crystal & symmetry & case & observed & functional & remark & result \\
\hline
monoclinic InTaS2Se2 & Pm & freestanding sheet, 1 layer thick & - & DFT-LDA & doubtful & ionization potential 5.8 eV \\
cubic Cd4TeSe3 & P-43m & - & - & PBE+D3(BJ) & - & elastic Debye temperature 163.7 K \\
Ba3Zn3As2TeO14 & P321 & - & - & DFT (PBE) & - & hole mass (harmonic mean over directions) 3.760 m_e \\
fluorite-type SrF2 & - & (110) slab, thickness t = 10.2 Å & SrF2 (fluorite, Fm-3m): surface energy 0.26 J/m² (controlled cleavage) & PET-MAD-S 1.6 (machine-learned potential) & - & surface energy 0.7 J/m² \\
MgHg2 & I4/mmm & neutral Hg vacancy, 27-atom cell & - & DFT (PBE) & - & mean outward shift of the defect site's first shell of neighbours -0.090 Å; largest shift of a host atom 0.590 Å \\
inverse spinel Mg2TiO4 & Imma & neutral Mg antisite on the Ti site, 28-atom supercell & - & SCAN & - & net spin moment of the cell 2 μB; largest spin moment on one atom 0.307 μB \\
monoclinic Sr3Si2Sb4 & C2/c & - & - & r2SCAN meta-GGA & - & lattice constant a 9.769 Å; lattice constant b 18.17 Å; lattice constant c 7.961 Å \\
TlF-I & P4/nmm & freestanding sheet, 2-layer-thick film & - & DFT-LDA & - & ionization potential 5.9 eV \\
BiSb3Te6 & - & Ti on the Sb site (site 1 of 3) in a sheet, 1 out of 6 & - & DFT (PBEsol) & - & lattice constant a 4.250 Å; lattice constant b 7.355 Å; height between the outermost atoms 7.427 Å; mean distance from the doped site to its 6 nearest neighbours 2.821 Å; change in area per atom -0.616 % \\
ferroelectric LiTaO3 & R3c & (11-20) surface, 7.7 Å film & - & DFT (PBE) & - & ionization potential 7.1 eV \\
SnGeS2Se2 & Cm & sheet, 1 layer & - & PBE+D3(BJ) & - & electron affinity 5.5 eV \\
ThFe2CSi & Cmcm & (100) surface, 7.7 Å film & - & DFT (PBEsol) & - & surface energy 2.5 J/m² \\